Calculated properties

r2SCAN ΔSCF on r2SCAN+rVV10 geometries run on amorphous SiO2 surface at a coverage of 4.1 OH per nm², surface O atom (bonded to H and Si, and to Mo of the adsorbate; donating an H bond to O; level with the adsorbate-free surface's top heavy atom) beside intact adsorbed MoOCl4, coverage 0.69 per nm² (remark: its lab check passed, but had no case like this; one small patch, and a learned potential made the glass; the surface is metastable, as it has a lower form) finished: core-level O 1s binding energy (from the vacuum level of the adsorbate-free surface, calibrated to one measured line) = 538.33 eV, core-level O 1s binding-energy shift (relative to the substrate's own line) = 0.13 eV, initial-state part of the O 1s shift (relative to the substrate's own line) = 0.11 eV, final-state (screening) part of the O 1s shift (relative to the substrate's own line) = 0.02 eV